Simulation summary

iron titanium oxide (Fe7Ti5O18) [P1, #1], element: Fe by PBEsol+U+V → average linear-response Hubbard U 7.02 eV, mean extended Hubbard parameter V for metal–ligand pairs (linear response) 0.96 eV, fraction of d character at the top of the valence band in PBEsol+U+V 28 %